Calculations on tetragonal NaSr2SiI (P4mm) (shear strain of +6.75% between the [100] and [001] directions) with PBEsol yield a strain energy of 1.118 meV per atom and a shear stress of 0.123 GPa.
Calculations on monoclinic SnSi3O8 (C2/m) (-3% biaxial strain parallel to (010)) with rigid-ion Morse (force field) yield a strain energy of 26.32 meV per atom and a direction-averaged in-plane stress σip (positive for tension) of -16.03 GPa.
Calculations on cooperite (platinum(II) sulfide) (+2% biaxial strain parallel to (001)) with SevenNet-0 (machine-learned potential) yield a strain energy of 4.784 meV per atom and a direction-averaged in-plane stress σip (positive for tension) of 2.060 GPa.
With SevenNet-l3i5 (machine-learned potential), we obtain for hexagonal ZrMoN2 (P-6m2) (ε_biax = +3% in the (0001) plane, all other strains zero) a strain energy of 42.17 meV per atom and a direction-averaged in-plane stress σip (positive for tension) of 18.45 GPa.
Calculations on CuAu-ordered copper indium sulfide (P-4m2) (uniaxial strain ε = -1% along [100]) with PBEsol yield a strain energy of 0.566 meV per atom and a uniaxial tensile stress (negative in compression) of -0.803 GPa.
With PET-OMat-S (machine-learned potential), we obtain for orthorhombic In2B2P3As (Pmm2) (+0.75% biaxial strain parallel to (100)) a strain energy of 0.647 meV per atom and a direction-averaged in-plane stress σip (positive for tension) of 0.738 GPa.
With PBEsol, we obtain for rhombohedral InAlO3 (R32) (+1% biaxial strain parallel to (0001)) a strain energy of 2.714 meV per atom and a direction-averaged in-plane stress σip (positive for tension) of 4.205 GPa.
Calculations on tetragonal InGaTe2 (I4/mcm) (+3.6% biaxial strain parallel to (001)) with CHGNet 0.3.0 (machine-learned potential) yield a strain energy of 3.339 meV per atom and a direction-averaged in-plane stress σip (positive for tension) of 0.554 GPa.
With PBEsol, we obtain for orthorhombic TlGaPAs (Pmm2) (-1.5% biaxial strain parallel to (001)) a strain energy of 3.341 meV per atom and a direction-averaged in-plane stress σip (positive for tension) of -1.423 GPa.
Calculations on monoclinic GeSi3O8 (C2) (uniaxial strain ε = -2.4% along [010]) with rigid-ion Morse (force field) yield a strain energy of 1.025 meV per atom and a uniaxial tensile stress (negative in compression) of -0.971 GPa.
With PET-OMat-S (machine-learned potential), we obtain for monoclinic Sn4Hf3GeN8 (Pm) (+0.5% biaxial strain parallel to (100)) a strain energy of 0.308 meV per atom and a direction-averaged in-plane stress σip (positive for tension) of 0.577 GPa.
With rev-vdW-DF2, we obtain for trigonal Ge2SbGaTe5 (P3m1) (+1.6% biaxial strain parallel to (0001)) a strain energy of 2.737 meV per atom and a direction-averaged in-plane stress σip (positive for tension) of 0.987 GPa.